Calculated properties

With GFN1-xTB (tight binding), we obtain for Ga3BP4 in I-42m (ordered, space group I-42m) a B_0 of 81 GPa.
With PET-OMat-S (machine-learned potential), we obtain for CsErS2 in P63/mmc (remark: not the ground state) a B_0 of 42 GPa.